Simulation summary

r2SCAN meta-GGA predicts that interstitial F next to S on the O site in m-HfO$_{2}$ (in its lowest form at each charge) (remark: not checked against measurements) has a lowest principal value of the elastic dipole tensor for q = -1, E$_{F}$ = E$_{VBM}$ (positive = expansive) of 5.8 eV, an intermediate principal double-force moment of the defect (elastic dipole, positive = expansive), charge -1, Fermi level at the top of the valence band of 13.5 eV and a maximum eigenvalue of the elastic dipole tensor P$_{ij}$ for q = -1 and E$_{F}$ = E$_{VBM}$ (positive = expansive) of 22.2 eV. HSE06 hybrid DFT gives interstitial H next to Sc on the Si site in 4H-SiC (in its lowest form at each charge) (remark: not checked against measurements) a lowest eigenvalue of the elastic dipole tensor in charge state 0 (positive for lattice expansion) of 12.0 eV, an intermediate eigenvalue of the elastic dipole tensor in charge state 0 (positive for lattice expansion) of 16.9 eV and a P$_{1}$ in the 0 charge state (elastic dipole principal values ordered P$_{1}$ ≥ P$_{2}$ ≥ P$_{3}$, positive for dilatation of the crystal) of 18.4 eV.